Computed values

A two-dimensional (2D) nanosheet of Sb₃GaSe₃STe₂ was studied in LDA (remark: doubtful), where its VBM depth below vacuum equals 5.11 eV.
trigonal ordered Cd₀.₅Hg₀.₅Te(112̄0) (P3m1) (11.5 Å slab) was studied in r²SCAN, where its VBM depth below vacuum equals 5.38 eV.
Within RPBE, hexagonal CsCdBr₃(101̄0) (19.8 Å slab) is found to have a VBM depth below vacuum of 5.72 eV.
A slab cut parallel to the (010) plane of ordered Sc₀.₂₅In₀.₅Al₀.₂₅N (~8 Å thick, indexed on the ordered crystal's axes, outermost N replaced by As) was studied in PBEsol, where its VBM depth below vacuum equals 5.53 eV.
Within PBEsol, rhombohedral InAlO₃(112̄0) (R3c) (10.3 Å slab) is found to have a VBM depth below vacuum of 6.67 eV.
A (10-10) film of AlN (about 14 Å thick, with Sc for the outermost Al) was studied in PBE, where its VBM depth below vacuum equals 3.58 eV.
A two-dimensional (2D) nanosheet of monoclinic ordered Hf₀.₅Zr₀.₅O₂ (C2/m) (2-layer-thick film) was studied in PBE+D3(BJ), where its VBM depth below vacuum equals 7.83 eV.
monoclinic ordered In₀.₄Ga₀.₄Al₀.₂As(010) (Cm) (8.2 Å slab) was studied in PBEsol, where its VBM depth below vacuum equals 5.07 eV.
Within HSE06, orthorhombic TiSnS₄(110) (Imma) (10.0 Å slab) is found to have a VBM depth below vacuum of 6.76 eV.
A two-dimensional (2D) nanosheet of orthorhombic As (1 ML) was studied in PBEsol+D3(BJ), where its VBM depth below vacuum equals 4.14 eV.
A two-dimensional (2D) nanosheet of tetragonal LaOBiS₂ (2-layer-thick film) was studied in r2SCAN+D3(BJ), where its VBM depth below vacuum equals 5.29 eV.
phenacite-type Ge₃N₄(0001) (4.7 Å slab) was studied in PBE, where its VBM depth below vacuum equals 6.11 eV.
rhombohedral KScO₂(112̄0) (R3̄m) (6.4 Å slab) was studied in LDA, where its VBM depth below vacuum equals 4.28 eV.
The (11-20) surface of Hg2SeTe (R3m) (4.5 Å film) was studied in PBEsol, where its VBM depth below vacuum equals 5.17 eV.
cubic CaCl₂(111) (Fm3̄m) (3.8 Å slab) was studied in r²SCAN, where its VBM depth below vacuum equals 7.69 eV.
A slab cut parallel to the (110) plane of GaSb (~11 Å thick) was studied in PBEsol, where its VBM depth below vacuum equals 4.56 eV.